Calculated properties

compound; space group; method; result
AgCo3TaTi; R3m; r2SCAN; "mass per unit volume 10.05 g/cm3; mean nearest-neighbour (NN) spacing 2.543 Å; cell parameter a 4.759 Å; c lattice constant 12.98 Å; mean Ag-site bond distance (CN = 6) 2.563 Å"
Co3NbNi2; P4/mmm; PBEsol; "mass per unit volume 9.281 g/cm3; mean nearest-neighbour (NN) spacing 2.451 Å; cell parameter a 2.566 Å; c lattice constant 10.52 Å; mean Ni-site bond distance (CN = 8) 2.437 Å"
AuGa2InP4; P-42m; r2SCAN; "mass per unit volume 5.506 g/cm3; mean nearest-neighbour (NN) spacing 2.389 Å; cell parameter a 5.431 Å; c lattice constant 5.882 Å; mean Au-site bond distance (CN = 4) 2.421 Å"
Au2Mo; Cmcm; r2SCAN; "mass per unit volume 16.20 g/cm3; mean nearest-neighbour (NN) spacing 2.749 Å; cell parameter a 8.539 Å; unit-cell parameter b 5.009 Å; c lattice constant 4.697 Å; mean Au-site bond distance (CN = 12) 2.881 Å"